crystal & space group & case & functional & remark & result \\
\hline
bare ruthenium(0001) & - & HfI4 adsorbed on a full inhibitor layer of trimethoxy(propyl)silane (bound by Si(nPr)(OMe)3 → SiC6H15O3* + ½ H2; 1.9 per nm²), 1.57 nm² cell & r²SCAN+rVV10 & - & shortest distance from the molecule's I to an inhibitor's H 3.15 Å; height of the precursor's Hf above the undisturbed layer's top heavy atom 2.0 Å; net Bader charge of the adsorbed molecule -0.07 e \\
shorted capacitor of wurtzite Al0.67Sc0.33N (0001) on Pt(111) and under Ti-ended TiN(111) & - & 8 cation planes thick, ordered alloy with zigzag chains of the rarer cation, fcc Pt and rock-salt TiN strained to fit the film, abrupt single-domain model, polarized away from the top interface & r²SCAN+rVV10 & the same calculation in HSE06 missed its lab check; the top electrode is strained by up to 5.6% & electron barrier (interface that the polarization points away from) 0.70 eV; electron barrier (interface that the polarization points toward) 2.25 eV; hole barrier (interface that the polarization points away from) 2.72 eV; hole barrier (interface that the polarization points toward) 1.17 eV \\
amorphous InGaZnO4 (cooled at 3 K/ps) & - & O atom (bonded to 1 Ga and 3 Zn; 2.99 Å from the defect) at an O vacancy holding one H (charge -1; as H on metal; the missing O was bonded to 2 In and 1 Zn; nearest metals In at 1.8 Å, In at 1.8 Å, Zn at 2.0 Å, Ga at 3.0 Å and Ga at 3.4 Å) & r2SCAN meta-GGA & not checked against measurements; a learned potential made the glass; metals trap two of the electrons, and in HSE06 such forms are almost never as stable as charge +1; without the cell's charged background, about 0.2 eV higher per unit of positive charge; with the core hole its sign may differ & initial-state O 1s binding-energy shift (relative to its element's mean in the defect-free film) 0.55 eV; initial-state O 1s binding-energy shift (relative to the same atom without the defect) -0.16 eV \\
ZrBr & R-3m & - & rev-vdW-DF2 & not checked against measurements & formation energy (from solid Zr and Br₂ gas) -1.19 eV per atom \\